[DFT-PBEsol] Mg2AlNbO6 [Fm-3m]: minimum optical phonon frequency ω_min at the Γ point (imaginary modes negative) = -309.9 cm-1, mean clamped-ion dielectric constant = 4.725, long-wavelength refractive index n_∞ averaged over polarisation directions = 2.174, birefringence Δn (n_e − n_o) = 0.000
[HSE06+D3(BJ)] C₁₅H₁₀O₂ [P1̄, no. 2]: minimum optical phonon frequency ω_min at the Γ point (imaginary modes negative) = 36.08 cm-1
[vdW-DF-C09] SrCuGa [P6₃/mmc, no. 194]: minimum optical phonon frequency ω_min at the Γ point (imaginary modes negative) = 82.95 cm-1
[PET-OMat-S (machine-learned potential)] Pt₃Ti₂CuAl₆ [Cmmm, no. 65]: minimum optical phonon frequency ω_min at the Γ point (imaginary modes negative) = 47.94 cm-1
[r2SCAN+rVV10] C₁₄H₂₄N₂NiO₁₅P₄ [C2/c, no. 15], under an applied pressure of 4 GPa: minimum optical phonon frequency ω_min at the Γ point (imaginary modes negative) = 36.65 cm-1
[HSE06+D3(BJ)] CBr₂OS [P2₁/c, no. 14]: minimum optical phonon frequency ω_min at the Γ point (imaginary modes negative) = 29.43 cm-1
[DFT-PBEsol] Ni₄Cu₃In₃ [P2/m, no. 10]: minimum optical phonon frequency ω_min at the Γ point (imaginary modes negative) = 47.65 cm-1
[EAM (force field)] Ti₂Cu₃ [Cmcm, no. 63] (remark: doubtful: it relaxed to a cell whose proportions differ from the given one's by over 8%): minimum optical phonon frequency ω_min at the Γ point (imaginary modes negative) = 13.96 cm-1
[rVV10] C₆H₂Br₂N₂O [P2₁2₁2₁, no. 19], under an applied pressure of 1 GPa: minimum optical phonon frequency ω_min at the Γ point (imaginary modes negative) = 20.98 cm-1
[DFT-PBEsol] IrCu₄ [Immm, no. 71]: minimum optical phonon frequency ω_min at the Γ point (imaginary modes negative) = 74.33 cm-1
[SevenNet-l3i5 (machine-learned potential)] BaPd₂Zn [Pmmn, no. 59]: minimum optical phonon frequency ω_min at the Γ point (imaginary modes negative) = 43.16 cm-1
[SevenNet-0 (machine-learned potential)] Y4Ru4Ga [C2/m]: minimum optical phonon frequency ω_min at the Γ point (imaginary modes negative) = 66.27 cm-1